Calculations on Zr at the Σ11 (113)[1-10] symmetric tilt grain boundary in fcc Cu (one solute atom per 0.85 nm²) with DFT-PBEsol (remark: the same calculation in r2SCAN missed its lab check) yield a segregation energy from a substitutional site in bulk Cu (negative if bound) (most stable site) of -0.45 eV.
With DFT-r2SCAN, we obtain for F at the coincidence-site interface formed by joining Cu(111) to Ru(0001) (substituting on the most compressed Cu site, one solute atom per 0.72 nm², matched at 13:12 surface cells, rotated by 16.1°, Ru strained by -2.7% and -2.7%) (remark: not checked against measurements; an idealized interface, with no sites tried inside the Ru) a segregation energy from a substitutional site in bulk Cu (negative if bound) of 0.00 eV.
With RPBE, we obtain for interfacial Pd in the Cu(111)/N-TiN(111) coincidence interface (N-terminated TiN) (1 solute per 0.66 nm², 4:3 surface unit cell match, twist angle 30°, TiN strain -2.4% and -2.4%) (remark: not checked against measurements; an idealized interface, with no sites tried inside the TiN) a segregation energy from a substitutional site in bulk Cu (negative if bound) (most stable site) of -0.03 eV.
Calculations on Sb at the coincidence interface of Cu(111) with β-Si3N4(0001) (one solute atom per 0.50 nm², matched at 9:1 surface cells, rotated by 0°, Si3N4 strained by -0.3% and -0.3%) with DFT-r2SCAN (remark: not checked against measurements; an idealized interface, with no sites tried inside the Si3N4) yield a segregation energy from a substitutional site in bulk Cu (negative if bound) (most stable site) of -0.62 eV.